DFT results

Crystal	Symmetry	Functional	Result
Ca2Ag2IrO6	C2/m	HSE06	theoretical smallest direct band-gap energy Eg,dir 1.34 eV
CaIn2Bi	I-4m2	r²SCAN+rVV10	ε2 at 0.5 eV excluding the intraband (Drude) term 128; ε2 at 0.75 eV excluding the intraband (Drude) term 77; ε2 at 1 eV excluding the intraband (Drude) term 55; ε2 at 1.25 eV excluding the intraband (Drude) term 42; ε2 at 1.5 eV excluding the intraband (Drude) term 35; ε2 at 2 eV excluding the intraband (Drude) term 21